First-principles data

Task: estimate the DFT-r2SCAN result for the (010) surface of Sc15OsMo8O48 (Fmm2).
Answer: surface energy σ 0.96 J/m^2

Q: What does r²SCAN+rVV10 give for Sc₄SbTe₃(100) (I4/mmm, no. 139)?
A: The surface energy σ is 0.61 J/m^2.

Task: estimate the r²SCAN+rVV10 result for ordered Mg₀.₇₅Hg₀.₂₅Se(211) (P-43m, no. 215) (remark: perhaps lowered by a distortion).
Answer: surface energy σ 0.69 J/m^2

Q: What does DFT-r2SCAN give for In₂Sr₄N(112) (I4₁/amd, no. 141)?
A: The surface energy σ is 0.62 J/m^2.